Si3N4 (amorphous, surface NH2: 4.3 nm⁻², surface NH: 4.3 nm⁻²), etch step (*N)3SiF + HF(g) → (*N)2SiF2 + *NH (HF breaking the Si-N back bond), at the Si atom initially bonded to one F (1.61 Å) and three N (1.74, 1.74, 1.75 Å), 1.75 Å bond cleaved, 1.16 nm² surface cell by HSE06-D3(BJ)//r2SCAN+rVV10 (remark: its edge-sharing tetrahedra may be unusually reactive; one patch of a glass that a learned potential made; one site of one small amorphous model; the surface is metastable, as it has a lower form) -> computed E_gap (thin slab, incl. surface states, products adsorbed) 4.63 eV
α-cristobalite SiO2(101) surface with 4.9 single silanols/nm², etch step (*O)3Hf(OH) + HCl(g) → (*O)3HfCl + H2O(g) (HCl replacing OH; Hf in place of the reacting Si atom), simulation cell of 1.63 nm² by HSE06-D3(BJ)//r2SCAN+rVV10 (remark: the saddle covers only a later part of the step) -> computed transition-state bandgap of the thin slab with surface states 7.27 eV
Si(100)-(2×1), with one F on each dimer atom, etch step F2(g) → F (on a further Si and a further Si) + F (on the site's neighbour Si), with the surface's Si-Si parted (the first reaction of F2 near the Si-Si dimer bond of (*Si)2(*SiF)SiF; biaxially strained by -2%), 1.14 nm² cell by HSE06-D3(BJ)//r2SCAN+rVV10 (remark: its k-points omit Γ, so the gap may be too wide) -> computed E_gap (thin slab, incl. surface states, before reaction) 1.87 eV, highest occupied level of the slab relative to the vacuum level before reaction -6.96 eV, lowest unoccupied orbital energy of the initial slab on the absolute vacuum scale -5.09 eV, computed E_gap (thin slab, incl. surface states, products adsorbed) 1.50 eV